v2-sregTM gives LaGaAsBi (space group #20) (P = 1 GPa) a D(E) averaged from about 0.2 eV below to about 0.2 eV above EF of 0.077 states/eV per atom. v2-sregTM gives YFe2GeP (space group #107) (ε_[110] = +2.4%, uniaxial) a D(E) averaged from about 0.2 eV below to about 0.2 eV above EF of 0.521 states/eV per atom.